DFT results

| crystal | space group | method | BEEF-vdW ensemble uncertainty in the H adsorption energy [eV] |
|---|---|---|---|
| Ge1 Hf3 N1(1 3 0) surface | Cmcm | the study of adsorption in BEEF-vdW (on RPBE's structures) | 0.08 |